Calculations on a W-on-Ga substitution (WGa) in ZnGaInO4 (No. 10) (Ga and Zn ordered in rows, charge +2, spin 1/2, about Cs symmetry, nucleus: In with 6 O at 2.12 to 2.29 Å, 3.69 Å from the atom with the most spin, mean of 2 alike) with DD-PBE0 on HSE06 geometries (remark: sensitive to the k-mesh; the sign means little, as η is near 1) yield a quadrupole coupling eQVzz/h of ¹¹⁵In of 171 MHz. With PBEsol on HSE06 geometries, we obtain for the F-Ga pair (F_i–Ga_In) in bixbyite In2O3 (No. 206) (charge 0, spin 1/2, on the In site with 6 O at a mean 2.18 Å, about C1 symmetry, nucleus: In with 6 O at 2.12 to 2.32 Å, 2.32 Å from the atom with the most spin) a quadrupole coupling eQVzz/h of ¹¹⁵In of -123 MHz and a net spin on the atom (in its Voronoi cell) of -0.004 electrons.